Calculations on Ir(001) on CeO2(111) (fluorite structure) with r²SCAN+rVV10 yield a spacing of 1.64 Å.
With r²SCAN+rVV10, we obtain for ScPO₄(100) with a Pd(111) overlayer a spacing of 2.00 Å.